* hexagonal La2O3 [P-3m1], N on O's site next to interstitial H, charge +1, spin 1/2, on the O site with 6 La at a mean 2.73 Å, about C1 symmetry, nucleus: La with 6 O at 2.32 to 2.76 Å and 1 N at 2.80 Å, 2.8 Å from the atom with the most spin: HSE06 (remark: this charge is never the stable one; the isotropic part lacks core polarization) isotropic part of the ¹³⁹La hyperfine tensor -15.3 MHz, b(¹³⁹La) (A∥ = a$_{iso}$ + 2b) -1.08 MHz